Computed values

initially clean Mo(110) after adsorption of 21.5 F atoms per nm², removal of one surface atom as MoF4(g), 0.84 nm² surface cell by RPBE//r²SCAN+rVV10 (remark: not checked against measurements; a rebuilt layer, which a real surface needn't reach; an upper bound) => energy required for removal at the least strongly held site found, any ligands being taken from the surface 1.60 eV
Si(110), with one H on each top Si atom, after replacing 4.8 H per nm² by Br, removal of one surface atom as SiBr4(g), 1.25 nm² cell by r²SCAN+rVV10 (remark: not checked against measurements; an upper bound) => energy required for removal at the least strongly held site found, any ligands being taken from the surface 5.92 eV